β-Si3N4(0001) surface with 6.0 NH2 and 6.0 NH groups per nm², N atom (in C6H23HfN6Ti; bonded to 2 H and Hf; accepting an H bond from N) of the adsorbed product of the step Hf-N-H* + Ti(NMe2)4 → Hf-N-Ti(NMe2)3* + HNMe2 (earlier: HfCl4 binds at N-H and loses Cl as HCl, then NH3 replaces the grafted group's Cl with NH2, releasing HCl (three times)), coverage 0.67 per nm² by PBEsol ΔSCF on r2SCAN+rVV10 geometries (remark: its lab check passed, but had no case like this; the product may have lower forms) => N 1s core ionization energy (relative to the vacuum level of the surface with no adsorbate, calibrated using one experimental peak) 400.95 eV, N 1s relative binding energy (substrate line set to zero) 0.40 eV
hydroxylated α-cristobalite SiO2(101) (single silanols, 4.9 OH/nm²), N atom (in C7H13HfN2; bonded to 2 C and Hf; accepting an H bond from O) of the adsorbed product of the step O-Hf(C5H5)(NMe2)2* + NH3 → O-Hf(C5H5)(NH2)(NMe2)* + HNMe2 (earlier: HfCp(NMe2)3 binds at O-H and loses NMe2 as HNMe2), coverage 0.61 per nm² by r2SCAN ΔSCF on r2SCAN+rVV10 geometries (remark: its lab check passed, but had no case like this; the product may have lower forms) => N 1s core ionization energy (relative to the vacuum level of the surface with no adsorbate, calibrated using one experimental peak) 403.54 eV